| Crystal | Space group | Case | Functional | Remark | Result |
|---|---|---|---|---|---|
| Ag₂HgPbS₂Te₂ | Aem2 | - | MS0 | doubtful | refractive index n (λ = 589 nm) 2.801 |
| BaVS₃ | Pm3̄m | at 2 GPa | PBEsol+DMFT | - | largest long-lived d-shell local moment in the paramagnetic state 0.431 Bohr magnetons; largest instantaneous d-shell moment m_inst 1.845 Bohr magnetons; quasiparticle mass renormalization 1.361 |
| Ti₃Ru₂Mg₃ | P6̄2m | on the lattice of Ti3Ru2In3 | optPBE-vdW | - | density of states N(E) averaged over approximately EF ± 0.2 eV 0.934 states/eV per atom |
| cubic Ba2BiTaO6 | Fm-3m | at 10 GPa | MVS | doubtful | electron effective mass 1.04 m_0 |